{"formula": "OH- and NH-terminated β-Si3N4(0001) (6.0 OH/nm², 6.0 NH/nm²)", "case": "reaction Ru(tmm)(CO)3 → Ru(tmm)(CO)2* + CO (Ru(tmm)(CO)3 = tricarbonyl(trimethylenemethane)ruthenium) at a full inhibitor layer of (dimethylamino)trimethylsilane (bound by SiMe3(NMe2) + H* → SiC3H9* + C2H7N; 2.0 per nm²), less one molecule per cell,, 1.50 nm² surface unit cell, gas-phase pressure of 10 Pa", "xc": "transition-state theory on rev-vdW-DF2//r²SCAN+rVV10", "remark": "not checked against measurements; an unconfirmed saddle; the slab has a lower form; with estimated vibrations", "log10 of the net rate per site in s⁻¹ at 150 °C, for this reaction in the absence of competing ones": -13.7, "log10 of the net rate per site in s⁻¹ at 250 °C, for this reaction in the absence of competing ones": -11.1, "log10 of the net rate per site in s⁻¹ at 350 °C, for this reaction in the absence of competing ones": -9.3}
{"formula": "a-SiO2 (4.1 OH/nm²)", "case": "reaction O-H* + Si2Cl6 → O-SiCl3* + SiHCl3, 1.45 nm² surface unit cell, gas-phase pressure of 10 Pa", "xc": "transition-state theory on HSE06-D3(BJ)//r²SCAN+rVV10", "remark": "r2SCAN+rVV10 missed its lab check on sticking probabilities; a lower path may exist; one patch of a glass that a learned potential made; the slab has a lower form; with estimated vibrations", "log10 of the net rate per site in s⁻¹ at 150 °C, for this reaction in the absence of competing ones": -11.5, "log10 of the net rate per site in s⁻¹ at 250 °C, for this reaction in the absence of competing ones": -9.6, "log10 of the net rate per site in s⁻¹ at 350 °C, for this reaction in the absence of competing ones": -8.3, "log10 of the net rate per site in s⁻¹ at 450 °C, for this reaction in the absence of competing ones": -7.4}